Computed values

## Si(001)-(2×1):H surface, apart from the reacting sites, reaction Si2H6(g) → Si2H5* + H* (dissociative adsorption) at the two atoms of one dimer (bare Si and bare Si), 2.36 nm² cell
HSE06-D3(BJ)//r2SCAN+rVV10 results
remark: not checked against measurements
adsorption energy prior to reaction, negative for binding: -0.65 eV
energy of the product relative to the separated reactants: -2.69 eV

## bare TiN(100), reaction MoO2Cl2 → MoO2Cl* + Cl* at a full inhibitor layer of hexafluoroacetylacetone (enol) (bound by Hhfac → C5HO2F6* + ½ H2; 2.8 per nm²), 1.78 nm² cell, gas at 10 Pa
transition-state theory on optB88-vdW//r2SCAN+rVV10 results
remark: not checked against measurements; an unconfirmed saddle; with estimated vibrations
log10(k_−1/s⁻¹) for the reverse step at 400 °C: 11.4

## α-quartz SiO2 [P3221], Sn on Si's site next to a vacancy of O, charge +1, spin 1/2, about C1 symmetry, nucleus: O with 1 Si at 1.60 Å and 1 Sn at 1.93 Å, 1.93 Å from the atom with the most spin
r2SCAN on HSE06 geometries results
remark: this charge is never the stable one; in a test radical the isotropic part was over 25% off the all-electron value
a_iso(¹⁷O): -63.9 MHz
anisotropic ¹⁷O hyperfine coupling constant b (A∥ = a + 2b): -12.0 MHz

## low-density a-InGaZnO₄ (ρ = 5.24 g/cm³), O atom (bonded to 1 In, 1 Ga and 1 Zn; 3.53 Å from the defect) at interstitial H (charge -1; as H on metal; nearest metals Ga at 1.5 Å, Ga at 2.8 Å, Zn at 3.0 Å, Ga at 3.1 Å and Zn at 3.7 Å)
HSE06 on r2SCAN geometries results
remark: such values missed their lab check; a learned potential made the glass; usually not the lowest form at this charge
¹⁷O quadrupolar coupling constant C_Q: 5.55 MHz